Calculated properties

Compound	Space group	Case	Method	Result
Mo$_3$S$_4$Te$_4$W	Pm, monoclinic	-3% (001) biaxial strain	HSE06@PBE	computed band-gap energy 0.93 eV
SnTi5N8	R-3m	-	GGA-PBE	formation energy -1.00 eV atom⁻¹